| crystal | space group | case | method | ionization potential [eV] |
|---|---|---|---|---|
| ordered Hf0.5Zr0.5O2 | P2_1, #4 | (001) face, 10.5 Å slab | HSE06 | 4.74 |
| InN | - | slab cut parallel to the (110) plane, approximately 11 Å thick, with Ga on the outermost In sites | LAK | 5.78 |